Task: estimate the r2SCAN result for Sc2HfCu4Si4 in Immm.
Answer: C44 91.4 GPa, C55 81.1 GPa and C66 118 GPa

Q: What does r2SCAN give for Sc3CoAu in Fmmm?
A: The N_3d(E_F) of Sc in states/(eV·Sc atom) is 0.71, the N_3d(E_F) of Co in states/(eV·Co atom) is 0.26 and the N_5d(E_F) of Au in states/(eV·Au atom) is 0.086.

Task: estimate the HSE06 result for ZnMnCrS4 in Imma.
Answer: calculated band gap in one spin channel 1.84 eV

Q: What does r2SCAN+U give for SrMn6O11 in Cmc21?
A: The net spin moment is 0.00 μB/atom.